Simulation summary

| Crystal | Symmetry | System | Functional | K0 [GPa] |
|---|---|---|---|---|
| PbAlPt | Imma, #74 | - | PET-OMat-S (machine-learned potential) | 90 |
| PdAu3 | Pm-3m | on the lattice of NiAu3 | GGA-PBEsol | 249 |